Q: What does r2SCAN+rVV10 give for tetragonal MgHgZn2Se4 [I-42m, tetragonal]?
A: The electron effective mass is 0.14 m₀.

Q: What does DFT-r2SCAN give for Sr3Mg2Sn4 [C2/m]?
A: The compression modulus is 38 GPa.

Q: What does DFT-r2SCAN give for cubic CaNi4In [F-43m, cubic]?
A: The mean atoms-in-molecules (AIM) charge on Ca is 1.26 e, the mean atoms-in-molecules (AIM) charge on Ni is -0.39 e and the mean atoms-in-molecules (AIM) charge on In is 0.30 e.

Q: What does DFT-r2SCAN give for hexagonal Mo2Mn3Ni [P63/mmc, hexagonal] (remark: metallic, and in good metals electrons carry most of the heat)?
A: The bulk modulus divided by modulus of rigidity is 1.55, the longitudinal sound velocity is 5.84 km/s, the sound velocity vT (shear mode) is 3.44 km/s, the average sound speed v_avg is 3.81 km/s, the ΘD is 479 K and the minimum lattice contribution to the thermal conductivity is 1.3 W m-1 K-1.

Q: What does DFT-r2SCAN give for hexagonal Re3Tc [P63/mmc, hexagonal]?
A: The CIE L* is 80, the a* coordinate in CIELAB color space is -1, the CIELAB b* is 0.00 and the C* (CIELAB color) is 1.

Task: estimate the DFT-r2SCAN result for orthorhombic MoIr2 [Cmcm, orthorhombic].
Answer: volume 14.5 Å³/atom

Q: What does r2SCAN+rVV10 give for monoclinic Sn4GeS6 [Cc, monoclinic]?
A: The electric field gradient Vzz at Ge is -4.13 ×10²¹ V/m², the η of the EFG at Ge is 0.13, the Ge NQCC (absolute value) is 19.5 MHz and the highest zero-field quadrupole resonance frequency of the Ge nuclei is 3.25 MHz.

Task: estimate the r2SCAN+U result for rhombohedral Ni15O16 [R-3m, rhombohedral].
Answer: (ρλ)_max (worst transport axis) 79.6 ×10⁻¹⁶ Ω m² and degree of transport spin polarisation 100 %